Simulation summary

With r2SCAN on r2SCAN+rVV10 geometries, we obtain for a surface Hf atom (bonded to 6 O, and to O of the adsorbate; 0.9 Å below the adsorbate-free surface's top heavy atom; one of 3 alike) beside reacted dicobalt hexacarbonyl tert-butylacetylene (rearranged) on bare (-111) surface of monoclinic HfO2 (0.76 nm⁻² coverage) (remark: other products may be lower; less sure, as electrons probably drifted into a level that the hole pulls down) a QTAIM charge of Hf in the presence of the core hole, including the hole's charge of 2.78 e.